DFT results

Q: What does HSE06@PBE give for a (100) film of BaHCl (about 9 Å thick, with Ca for the outermost Ba)?
A: The ionization potential is 6.69 eV.

Task: estimate the DFT (PBEsol) result for a (11-20)-oriented VGaC2 surface (P6_3mc) (6.6 Å thick film).
Answer: ionization potential 4.34 eV

Task: estimate the DFT (PBE) result for a (001)-oriented baddeleyite-type NbNO surface (7.7 Å thick film).
Answer: ionization potential 6.63 eV

Q: What does DFT (PBEsol) give for a (010)-oriented ZnCd2SeTe2 surface (Imm2) (10.9 Å thick film)?
A: The ionization potential is 5.13 eV.

Q: What does DFT (PBE) give for a (111)-oriented cubic barium fluoride surface (Fm-3m) (7.2 Å thick film)?
A: The ionization potential is 7.21 eV.

Q: What does optB86b-vdW give for a (100)-oriented yttrium orthovanadate surface (I4_1/amd) (3.6 Å thick film)?
A: The ionization potential is 7.16 eV.

Task: estimate the HSE06 hybrid DFT result for a (100) film of HfO2 (about 7 Å thick).
Answer: ionization potential 6.85 eV

Task: estimate the DFT-LDA result for an ultrathin sheet of HfSSe (C2/m) (layer number N = 1).
Answer: ionization potential 5.91 eV

Task: estimate the DFT (PBEsol) result for an ultrathin sheet of PtHfS4 (P2/m) (3 layers thick) (remark: doubtful: the cells may differ in a second way, such as a distortion that only some of them made, so their differences needn't come from the stated change).
Answer: ionization potential 6.04 eV

Q: What does r2SCAN meta-GGA give for a (100)-oriented CsCNS surface (Pnma) (4.0 Å thick film)?
A: The ionization potential is 6.07 eV.

Task: estimate the HSE06 hybrid DFT result for the (001) surface plane of reidite (zirconium silicate) (10.6 Å thick film).
Answer: ionization potential 8.54 eV

Q: What does DFT (PBEsol) give for a (11-20)-oriented FeLiRb2F6 surface (P-3m1) (6.1 Å thick film)?
A: The ionization potential is 5.75 eV.

Task: estimate the AM05 result for a (110)-oriented cubic indium nitride surface (12.5 Å thick film).
Answer: ionization potential 5.14 eV

Task: estimate the LAK result for the (100) surface of NaNO2 (Imm2) (8.9 Å film).
Answer: ionization potential 5.77 eV

Q: What does DFT (PBE) give for a (11-20)-oriented CoPtOSe surface (R3m) (6.3 Å thick film)?
A: The ionization potential is 5.03 eV.

Q: What does HSE06@PBE give for the (10-10) surface of wurtzite AlP (P63mc) (13.4 Å film)?
A: The ionization potential is 6.17 eV.

Q: What does DFT (PBE) give for the (010) surface of SnGeO4 (P21/c) (5.0 Å film)?
A: The ionization potential is 7.60 eV.

Experiment gives MgO (Fm-3m) an ionisation energy of 6.7 eV (MIES).
Q: What does r²SCAN+D4 give for a (11-20)-oriented wurtzite magnesium oxide surface (P6_3mc) (8.3 Å thick film)?
A: The ionization potential is 5.81 eV.

Task: estimate the DFT (PBEsol) result for a (110)-oriented ordered Mg0.5Zn0.5O surface (P4/mmm) (10.5 Å thick film).
Answer: ionization potential 4.44 eV

Task: estimate the DFT (PBEsol) result for the neutral V_Te defect (site 3 of 4) in a sheet of BiSbSeTe2 (20-atom simulation cell) (remark: doubtful).
Answer: ionization potential 4.77 eV

Task: estimate the DFT (PBE) result for a (010)-oriented ordered In0.25Ga0.75As surface (Cm) (10.4 Å thick film).
Answer: ionization potential 5.02 eV

Q: What does r2SCAN meta-GGA give for the (110) surface of LiAsSe2 (C2/m) (16.3 Å film)?
A: The ionization potential is 5.14 eV.

Q: What does DFT (PBEsol) give for the (11-20) surface of Hg4ZnSe5 (R3m) (8.5 Å film)?
A: The ionization potential is 5.37 eV.

Task: estimate the DFT-LDA result for an ultrathin sheet of ordered Hf0.75Ti0.25S2 (P2/m) (layer number N = 1).
Answer: ionization potential 6.30 eV